Calculations on Mo2Ni6Ir (Fmmm) with DFT (r2SCAN) yield a resistivity × MFP, worst axis of 9.67 ×10⁻¹⁶ Ω m².
Calculations on YMg$_{4}$Pt$_{15}$ (P4/mmm) with DFT (r2SCAN) yield a resistivity × MFP, worst axis of 14.7 ×10⁻¹⁶ Ω m².
Calculations on Ti$_{4}$V$_{3}$Ni$_{5}$ (Amm2) with DFT (r2SCAN) yield a resistivity × MFP, worst axis of 34.0 ×10⁻¹⁶ Ω m².
With DFT (r2SCAN), we obtain for MgPd$_{3}$P (P2$_{1}$/c) a resistivity × MFP, worst axis of 33.3 ×10⁻¹⁶ Ω m².
Calculations on Y6Ge2SiSe3 (C2/m) with r2SCAN+rVV10 yield a resistivity × MFP, worst axis of 78.2 ×10⁻¹⁶ Ω m².
Calculations on ScMg$_{2}$Ni (I4/mmm) with DFT (r2SCAN) yield a resistivity × MFP, worst axis of 13.9 ×10⁻¹⁶ Ω m².
Calculations on Y6Sn2TeSe3 (C2/m) with r2SCAN+rVV10 yield a resistivity × MFP, worst axis of 32.5 ×10⁻¹⁶ Ω m².
With DFT (r2SCAN), we obtain for MnPd6Ge (P4/mmm) a resistivity × MFP, worst axis of 13.8 ×10⁻¹⁶ Ω m² and a transport spin polarization P$_{t}$ of 3 %.